r2SCAN-D4/SMD//B3LYP-D4 with 12 explicit outer waters gives the reaction [Pd(NH₃)₃(H₂O)]²⁺ ⇌ [Pd(NH₃)₃(OH)]⁺ + H⁺ in aqueous solution (remark: the same calculation in ωB97M-V/SMD missed its lab check; the method's mean absolute error on like measurements is 2.6 log units) an acid ionization constant (pK_a) at 25 °C of 4.4.
LC-ωPBE-D3(BJ)/SMD//B3LYP-D4 with no outer waters and a literature proton hydration energy predicts that the reaction [Mn(NH₂OH)(H₂O)₅]²⁺ ⇌ [Mn(NH₂OH)(OH)(H₂O)₄]⁺ + H⁺ in aqueous solution (ligand, in any protonation state: hydroxylamine) (remark: the same calculation in ωB97M-V/SMD missed its lab check; the method's mean absolute error on like measurements is 4.1 log units) has an acid ionization constant (pK_a) at 25 °C of 8.5.
PBE0-D3(BJ)/SMD//B3LYP-D4 with 12 explicit outer waters predicts that the acid dissociation [Cu(HO₂)(H₂O)₄]⁺ ⇌ [Cu(HO₂)(OH)(H₂O)₃] + H⁺ in water (ligand, in any protonation state: peroxide) (remark: the same calculation in ωB97M-V/SMD missed its lab check; the method's mean absolute error on like measurements is 2.2 log units) has an acid ionization constant (pK_a) at 25 °C of 5.4.
r2SCAN-D4/SMD//B3LYP-D4 with 12 explicit outer waters predicts that the reaction [In(NO₃)(H₂O)₅]²⁺ ⇌ [In(NO₃)(OH)(H₂O)₄]⁺ + H⁺ in aqueous solution (ligand, in any protonation state: nitrate) (remark: the same calculation in ωB97M-V/SMD missed its lab check; the method's mean absolute error on like measurements is 2.6 log units) has an acid ionization constant (pK_a) at 25 °C of -0.9.
PBE0-D3(BJ)/SMD//B3LYP-D4 with 12 explicit outer waters predicts that the acid dissociation [Sb(C₄H₄O₆)(OH)(H₂O)₂] ⇌ [Sb(C₄H₃O₆)(OH)(H₂O)]⁻ + H₂O + H⁺ in aqueous solution (ligand, in any protonation state: L-tartrate) (remark: the same calculation in ωB97M-V/SMD missed its lab check; the method's mean absolute error on like measurements is 2.2 log units) has an acid ionization constant (pK_a) at 25 °C of 2.1.
r2SCAN-D4/SMD//B3LYP-D4 with 12 explicit outer waters predicts that the aqueous equilibrium [Sb(OH)4(H2O)2]⁺ ⇌ [Sb(OH)5(H2O)] + H⁺ (remark: the same calculation in ωB97M-V/SMD missed its lab check; the method's mean absolute error on like measurements is 2.6 log units) has an acid ionization constant (pK_a) at 25 °C of -1.7.
LC-ωPBE-D3(BJ)/SMD//B3LYP-D4 with no outer waters and a literature proton hydration energy predicts that the solution equilibrium C₆H₉NO₆ ⇄ C₆H₈NO₆⁻ + H⁺ (solvent: water) (ligand, in any protonation state: nitrilotriacetate) (remark: the same calculation in ωB97M-V/SMD missed its lab check; the method's mean absolute error on like measurements is 3.8 log units) has an acid ionization constant (pK_a) at 25 °C of 3.7.
PBE0-D3(BJ)/SMD//B3LYP-D4 with 12 explicit outer waters gives the ionization of [Cr(OH)₃(H₂O)₃] in water to its conjugate base [Cr(OH)₄(H₂O)₂]⁻ and H⁺ (remark: the same calculation in ωB97M-V/SMD missed its lab check; the method's mean absolute error on like measurements is 2.2 log units) an acid ionization constant (pK_a) at 25 °C of 7.9.
r2SCAN-D4/SMD//B3LYP-D4 with 12 explicit outer waters predicts that the aqueous equilibrium [Ba(OH)(H2O)7]⁺ ⇌ [Ba(OH)2(H2O)5] + H2O + H⁺ (remark: the same calculation in ωB97M-V/SMD missed its lab check; the method's mean absolute error on like measurements is 2.6 log units) has an acid ionization constant (pK_a) at 25 °C of 13.1.
ωB97M-V/C-PCM//B3LYP-D4 with no outer waters and a literature proton hydration energy predicts that the aqueous equilibrium [Cu(C2H3O2)(H2O)5]⁺ ⇌ [Cu(C2H3O2)(OH)(H2O)3] + H2O + H⁺ (ligand, in any protonation state: acetate) (remark: the same calculation in ωB97M-V/SMD missed its lab check) has an acid ionization constant (pK_a) at 25 °C of 5.8.
r2SCAN-D4/SMD//B3LYP-D4 with no outer waters and a literature proton hydration energy gives the reaction [Mn(OH)(H₂O)₅]²⁺ ⇌ [Mn(OH)₂(H₂O)₄]⁺ + H⁺ in aqueous solution (remark: the same calculation in ωB97M-V/SMD missed its lab check; the method's mean absolute error on like measurements is 4.0 log units) an acid ionization constant (pK_a) at 25 °C of -1.3.
r2SCAN-D4/SMD//B3LYP-D4 with no outer waters and a literature proton hydration energy predicts that the aqueous equilibrium [Ru(C3H3O4)(H2O)4]²⁺ ⇌ [Ru(C3H2O4)(H2O)4]⁺ + H⁺ (ligand, in any protonation state: malonate) (remark: the same calculation in ωB97M-V/SMD missed its lab check; the method's mean absolute error on like measurements is 4.0 log units) has an acid ionization constant (pK_a) at 25 °C of -4.4.